According to DFT-r2SCAN, tetragonal La2MgNi3Ge4 in P-4m2 has an electrons per atom (filled shells, Ge 4s) of 1.4, a band centre from the Fermi level (filled shells, Ge 4s) of -8.68 eV, an electrons per atom (filled shells, Ge 4p) of 3.1 and a band centre from the Fermi level (filled shells, Ge 4p) of -2.85 eV.
At the DFT-r2SCAN level, FeSi-type manganese monosilicide shows an electrons per atom (filled shells, Mn 3d) of 6.0, a band centre from the Fermi level (filled shells, Mn 3d) of -2.38 eV, an electrons per atom (filled shells, Si 3p) of 2.9 and a band centre from the Fermi level (filled shells, Si 3p) of -4.65 eV.
At the r2SCAN+rVV10 level, monoclinic BiAlCl6 in P21/c shows an electrons per atom (filled shells, Bi 6s) of 2.0, a band centre from the valence band top (filled shells, Bi 6s) of -8.46 eV, an electrons per atom (filled shells, Bi 6p) of 1.8, an electrons per atom (filled shells, Al 3p) of 1.5, an electrons per atom (filled shells, Cl 3p) of 5.4 and a band centre from the valence band top (filled shells, Cl 3p) of -1.33 eV.
According to r2SCAN+rVV10, monoclinic CrPTeS3 in C2/m has an electrons per atom (filled shells, Cr 3d) of 4.8, a band centre from the valence band top (filled shells, Cr 3d) of -2.10 eV, an electrons per atom (filled shells, P 3p) of 2.9, an electrons per atom (filled shells, Te 5s) of 1.8, a band centre from the valence band top (filled shells, Te 5s) of -10.85 eV and an electrons per atom (filled shells, Te 5p) of 4.2.
According to DFT-r2SCAN, AuGaSi in C2/m has an electrons per atom (filled shells, Au 5d) of 9.5, a band centre from the Fermi level (filled shells, Au 5d) of -5.70 eV, an electrons per atom (filled shells, Ga 4s) of 1.3, a band centre from the Fermi level (filled shells, Ga 4s) of -6.09 eV, an electrons per atom (filled shells, Ga 4p) of 2.1 and a band centre from the Fermi level (filled shells, Ga 4p) of -4.21 eV.
At the DFT-r2SCAN level, trigonal Ti2Co3Ga in P-3m1 shows an electrons per atom (filled shells, Ga 4p) of 2.8 and a band centre from the Fermi level (filled shells, Ga 4p) of -3.49 eV.
According to DFT-r2SCAN, tetragonal Rh2TiAl in I4/mmm has an electrons per atom (filled shells, Rh 4d) of 8.4, a band centre from the Fermi level (filled shells, Rh 4d) of -3.45 eV, an electrons per atom (filled shells, Ti 3d) of 2.7, a band centre from the Fermi level (filled shells, Ti 3d) of -3.05 eV, an electrons per atom (filled shells, Al 3p) of 2.3 and a band centre from the Fermi level (filled shells, Al 3p) of -3.95 eV.
At the r2SCAN+rVV10 level, C12H13CdI2N5 in P-1 shows an electrons per atom (filled shells, H 1s) of 0.7, a band centre from the valence band top (filled shells, H 1s) of -5.93 eV, an electrons per atom (filled shells, I 5p) of 5.6 and a band centre from the valence band top (filled shells, I 5p) of -0.75 eV.
According to DFT-r2SCAN, orthorhombic ZrNbW in Imma has an electrons per atom (filled shells, Zr 4d) of 2.9, a band centre from the Fermi level (filled shells, Zr 4d) of -1.21 eV, an electrons per atom (filled shells, Nb 4d) of 4.3, a band centre from the Fermi level (filled shells, Nb 4d) of -1.67 eV, an electrons per atom (filled shells, W 5d) of 5.0 and a band centre from the Fermi level (filled shells, W 5d) of -1.76 eV.
At the DFT-r2SCAN level, Sr5ZnIn2 in Pbam shows an electrons per atom (filled shells, Zn 3d) of 10, a band centre from the Fermi level (filled shells, Zn 3d) of -7.21 eV, an electrons per atom (filled shells, In 5s) of 1.7, a band centre from the Fermi level (filled shells, In 5s) of -5.01 eV, an electrons per atom (filled shells, In 5p) of 3.4 and a band centre from the Fermi level (filled shells, In 5p) of -0.92 eV.
At the DFT-r2SCAN level, Y3Ni4Ga4 in I-43m shows an electrons per atom (filled shells, Y 4d) of 2.1, a band centre from the Fermi level (filled shells, Y 4d) of -2.38 eV, an electrons per atom (filled shells, Ni 3d) of 8.8, a band centre from the Fermi level (filled shells, Ni 3d) of -2.12 eV, an electrons per atom (filled shells, Ga 4s) of 1.2 and a band centre from the Fermi level (filled shells, Ga 4s) of -6.78 eV.
At the DFT-r2SCAN level, orthorhombic Gd3Co2Ge3 in Cmcm shows an electrons per atom (filled shells, Gd 5d) of 2.2, a band centre from the Fermi level (filled shells, Gd 5d) of -2.32 eV, an electrons per atom (filled shells, Gd 4f) of 7.0, a band centre from the Fermi level (filled shells, Gd 4f) of -5.08 eV, an electrons per atom (filled shells, Co 3d) of 7.8 and a band centre from the Fermi level (filled shells, Co 3d) of -2.07 eV.
At the DFT-r2SCAN level, CrCoP in P-62m shows an electrons per atom (filled shells, Cr 3d) of 5.1, a band centre from the Fermi level (filled shells, Cr 3d) of -2.57 eV, an electrons per atom (filled shells, Co 3d) of 7.9, a band centre from the Fermi level (filled shells, Co 3d) of -2.41 eV, an electrons per atom (filled shells, P 3p) of 3.8 and a band centre from the Fermi level (filled shells, P 3p) of -5.62 eV.
At the DFT-r2SCAN level, monoclinic La3Co4Ge4 in C2/m shows an electrons per atom (filled shells, Ge 4s) of 1.4, a band centre from the Fermi level (filled shells, Ge 4s) of -8.76 eV, an electrons per atom (filled shells, Ge 4p) of 3.1 and a band centre from the Fermi level (filled shells, Ge 4p) of -2.71 eV.
At the r2SCAN+rVV10 level, monoclinic LaAgSe2 in P21/c shows an electrons per atom (filled shells, Ag 4d) of 9.8, a band centre from the valence band top (filled shells, Ag 4d) of -3.99 eV, an electrons per atom (filled shells, La 5d) of 1.8, an electrons per atom (filled shells, La 4f) of 0.2, a band centre from the valence band top (filled shells, La 4f) of -1.44 eV and an electrons per atom (filled shells, Se 4p) of 4.7.
According to r2SCAN+U, monoclinic MoP2O7 in P21/c has an electrons per atom (filled shells, Mo 4d) of 3.7, a band centre from the valence band top (filled shells, Mo 4d) of -3.87 eV, an electrons per atom (filled shells, P 3p) of 1.1, a band centre from the valence band top (filled shells, P 3p) of -6.57 eV, an electrons per atom (filled shells, O 2p) of 5.0 and a band centre from the valence band top (filled shells, O 2p) of -4.20 eV.
According to r2SCAN+rVV10, monoclinic Tl3Ac2PuSe6 in C2/m has an electrons per atom (filled shells, Tl 6s) of 1.9, a band centre from the valence band top (filled shells, Tl 6s) of -4.56 eV, an electrons per atom (filled shells, Tl 6p) of 0.9, an electrons per atom (filled shells, Ac 6d) of 1.8, an electrons per atom (filled shells, Ac 5f) of 0.4 and a band centre from the valence band top (filled shells, Ac 5f) of -2.35 eV.
At the DFT-r2SCAN level, tetragonal ZrIn2Al in P4/mmm shows an electrons per atom (filled shells, Al 3p) of 2.0 and a band centre from the Fermi level (filled shells, Al 3p) of -3.80 eV.
According to DFT-r2SCAN, monoclinic CaBO2(OH) in P21 has an electrons per atom (filled shells, H 1s) of 0.4, a band centre from the valence band top (filled shells, H 1s) of -7.15 eV, an electrons per atom (filled shells, B 2p) of 1.1, a band centre from the valence band top (filled shells, B 2p) of -4.23 eV, an electrons per atom (filled shells, O 2p) of 5.1 and a band centre from the valence band top (filled shells, O 2p) of -2.77 eV.
At the DFT-r2SCAN level, La2Rh4AlGe3 in P-4m2 shows an electrons per atom (filled shells, La 5d) of 2.1, a band centre from the Fermi level (filled shells, La 5d) of -2.67 eV, an electrons per atom (filled shells, La 4f) of 0.2, a band centre from the Fermi level (filled shells, La 4f) of -1.92 eV, an electrons per atom (filled shells, Rh 4d) of 8.4 and a band centre from the Fermi level (filled shells, Rh 4d) of -2.78 eV.
According to DFT-r2SCAN, monoclinic NaCo5S8 in C2/m has an electrons per atom (filled shells, Co 3d) of 7.7, a band centre from the valence band top (filled shells, Co 3d) of -1.97 eV, an electrons per atom (filled shells, S 3p) of 4.6 and a band centre from the valence band top (filled shells, S 3p) of -3.93 eV.
At the r2SCAN+U level, trigonal K3MgV2F9 in P-3m1 shows an electrons per atom (filled shells, K 3p) of 6.0, a band centre from the valence band top (filled shells, K 3p) of -14.33 eV, an electrons per atom (filled shells, V 3d) of 3.4, a band centre from the valence band top (filled shells, V 3d) of -0.81 eV, an electrons per atom (filled shells, F 2p) of 5.7 and a band centre from the valence band top (filled shells, F 2p) of -6.14 eV.
According to DFT-r2SCAN, monoclinic BaSi2TeO8 in C2/m has an electrons per atom (filled shells, Te 5p) of 1.3, a band centre from the valence band top (filled shells, Te 5p) of -7.21 eV, an electrons per atom (filled shells, O 2p) of 5.1 and a band centre from the valence band top (filled shells, O 2p) of -2.84 eV.
At the DFT-r2SCAN level, orthorhombic YNiCu2 in Cmcm shows an electrons per atom (filled shells, Y 4d) of 2.3, a band centre from the Fermi level (filled shells, Y 4d) of -2.62 eV, an electrons per atom (filled shells, Ni 3d) of 9.0, a band centre from the Fermi level (filled shells, Ni 3d) of -1.70 eV, an electrons per atom (filled shells, Cu 3d) of 9.7 and a band centre from the Fermi level (filled shells, Cu 3d) of -3.13 eV.